First-principles data

compound, space group, system, theory, remark, computed band-gap energy [eV], observed
tetragonal lithium gallium telluride, I4/mcm, in the unit cell of InGaTe₂, PBEsol, doubtful: the gap is so narrow that the bands may be crossed or inverted, 0.04, "unstrained LiGaTe2 (chalcopyrite, I-42d): band gap = 2.31 eV"